Computed values

Li4CdP2 [R3m, no. 160] by r2SCAN+rVV10 → formation energy ΔE_cp relative to the most competing phases 35 meV/atom
Sn3Se2S4 [P-3m1, no. 164] by r²SCAN → V/N 26 Å³/atom